DFT-r2SCAN predicts that Li2HfWO6 in P4/m (remark: doubtful) has a CBM effective mass of 0.71 m_e.
DFT-r2SCAN gives cubic Cs3Sb in Fm-3m (-3% uniaxial strain along [110]) a CBM effective mass of 0.25 m_e.
rev-vdW-DF2 predicts that InCrBr3 in P21/c (-1% biaxial strain in the (001) plane) (remark: doubtful: the gap is so narrow that the bands may be inverted) has a CBM effective mass of 1.12 m_e.
DFT-PBE gives ScBN2 in No. 8 ((001) plane strained biaxially by +2%, remaining dimensions unchanged) a CBM effective mass of 0.93 m_e.
DFT-r2SCAN gives Cd4P6ICl in No. 5 (-1.6% biaxial strain parallel to (010)) a CBM effective mass of 0.32 m_e.
DFT-PBE gives ordered OsGe0.25Si0.75 in No. 146 (-1.5% biaxial strain parallel to (11-20)) (remark: doubtful) a CBM effective mass of 1.20 m_e.
DFT-PBE gives α-CdSO4 a CBM effective mass of 0.43 m_e.
DFT-PBE predicts that LaY2AlO6 in Cm (remark: doubtful) has a CBM effective mass of 1.53 m_e.
DFT-r2SCAN gives sulvanite-type Cu3TaS4 a CBM effective mass of 1.20 m_e.
DFT-PBE gives ordered Sc0.75Ga0.25N in No. 166 a CBM effective mass of 0.35 m_e.
DFT-r2SCAN predicts that SrGeTeS6 in No. 149 has a CBM effective mass of 0.29 m_e.
revPBE gives Pb2TiSnO6 in Pmm2 (-0.75% biaxial strain in the (100) plane) a CBM effective mass of 0.60 m_e.
DFT-PBEsol gives Li2TiSiO5 in No. 129 (-0.75% biaxial strain parallel to (001)) a CBM effective mass of 1.96 m_e.
DFT-PBE gives zinc-blende AlP (-1.6% biaxial strain parallel to (111)) a CBM effective mass of 0.33 m_e.
DFT-r2SCAN gives Pb2HfZrO6 in I4mm (+2% biaxial strain in the (110) plane, other dimensions held) a CBM effective mass of 0.34 m_e.
DFT-PBEsol predicts that HfMoO5 in No. 8 (Cm ordered phase, 71% dissimilar pairs) (remark: doubtful) has a CBM effective mass of 2.21 m_e.